Simulation summary

formula & space group & case & method & result \\
\hline
CaMgSn$_2$O$_6$ & R3 & - & mTASK & calculated band gap 4.75 eV \\
BaMoO$_4$ & I4$_1$/amd & - & r2SCAN+rVV10 & electron effective mass m* 1.07 m_e \\
GeSiC & Imm2 & +1.5% [100] uniaxial strain & GFN1-xTB (tight binding) & lowest Γ-point phonon frequency excluding acoustic modes (imaginary reported as negative) 97.91 cm^-1 \\
Li$_2$RaSiSe$_4$ & I$\bar{4}$2m & - & HSE06 & ΔE$_f$ -1.35 eV atom⁻¹ \\
Ag$_2$ZrCl$_6$ & R$\bar{3}$ & (0001)-plane biaxial strain: +1% & LDA & ΔE vs. the undeformed cell 0.586 meV atom⁻¹; mean in-plane stress (negative in compression) 0.417 GPa \\
CsRbLi2Se2 & P4mm & - & r2SCAN & calculated band gap 2.92 eV \\
wolframite-type ScNbO$_4$ & P2/c & - & HISS & volume per atom 11.5 Å³/atom \\
Sr$_3$Ca$_3$As$_4$P$_2$ & P$\bar{6}$2m & - & r2SCAN & electron effective mass m* 0.23 m_e \\
CdIn$_2$SiAs$_4$ & I$\bar{4}$2m & - & HSE06 & calculated smallest direct gap 0.931 eV \\
In2GaAlSb4 & I-42m & - & PET-MAD-S 1.6 (machine-learned potential) & ΔE$_f$ -0.23 eV atom⁻¹ \\
Cd$_3$Hg$_3$Se$_2$Te$_4$ & Cm & -1.2% [010] uniaxial strain & PBEsol & volume per atom 32.1 Å³/atom \\
TaGe & I41/amd & - & PBEsol & ΔE$_f$ -0.04 eV atom⁻¹ \\